NiAl3 (nickel trialuminide) (Pnma, orthorhombic), D0_11 (Fe3C-type), axes ordered c < a < b, relaxed shear in the (010)[001] system by DFT (PBEsol) (remark: not checked against measurements) -> engineering shear strain γ at the ideal shear strength 17.5 %
TiAl3 (titanium trialuminide) (I4/mmm, tetragonal), D0₂₂, shear (001)/[110], all other stress components relaxed by DFT (PBEsol) (remark: not checked against measurements; in r2SCAN an instability sets in before the peak) -> engineering shear strain γ at the ideal shear strength 22.8 %